{"formula": "D019 WCo3", "case": "Ni substituting for Co, 1/18 substitution", "xc": "DFT-r2SCAN", "remark": "doubtful: it includes the strain energy of another functional's geometry", "energy of substitution [eV]": -0.10}
{"formula": "Ni2B", "sg": "I4/mcm", "case": "In substituting for B, 1 in 8", "xc": "r2SCAN+SOC", "energy of substitution [eV]": 4.03}
{"formula": "LaYPd5Ga2", "sg": "P4/mmm", "case": "Si substituting for Ga, 1 in 8", "xc": "optB88-vdW", "remark": "doubtful: it includes the strain energy of another functional's geometry", "energy of substitution [eV]": -0.28}
{"formula": "β-PbO2", "sg": "P42/mnm", "case": "Al substituting for Pb, 1 in 8", "xc": "optB88-vdW", "energy of substitution [eV]": -3.89}
{"formula": "luzonite (Cu3AsS4)", "case": "Pb substituting for Cu (site 1 of 2), 1/15 substitution", "xc": "PBEsol+D3(BJ)", "remark": "doubtful: it includes the strain energy of another functional's geometry", "energy of substitution [eV]": 1.05}
{"formula": "Au1 Ca6 Zn5", "sg": "#12", "case": "In substituting for Zn (next to 8 Ca), 1/15 substitution", "xc": "DFT-r2SCAN", "energy of substitution [eV]": -0.70}
{"formula": "NbAu2", "sg": "P6/mmm", "case": "Bi substituting for Nb, 1 in 9", "xc": "DFT-HSE06", "remark": "doubtful", "energy of substitution [eV]": 1.95}
{"formula": "β-GaSe", "sg": "P63/mmc", "case": "Fe substituting for Ga, 1 in 16", "xc": "rev-vdW-DF2", "remark": "doubtful: it includes the strain energy of another functional's geometry", "energy of substitution [eV]": 2.02}
{"formula": "Cu1 O3 Y1", "sg": "#62", "case": "Ca substituting for Y, 1/8 substitution", "xc": "DFT-r2SCAN", "remark": "doubtful", "energy of substitution [eV]": 4.02}
{"formula": "Ag2 In1 Sr5", "sg": "#69", "case": "Na substituting for Sr (9-fold site), 1/20 substitution", "xc": "PET-OMAD-S (machine-learned potential)", "energy of substitution [eV]": 0.47}
{"formula": "Au2 Ba1 Ga1 Mg1", "sg": "#119", "case": "Cd substituting for Au, 1/10 substitution", "xc": "DFT-HSE06", "remark": "doubtful: it includes the strain energy of another functional's geometry", "energy of substitution [eV]": 0.92}
{"formula": "Hf2 S2 Se4 Zr1", "sg": "#156", "case": "Mo substituting for Zr, 1/4 substitution", "xc": "DFT (LDA)", "remark": "doubtful: it includes the strain energy of another functional's geometry", "energy of substitution [eV]": 3.44}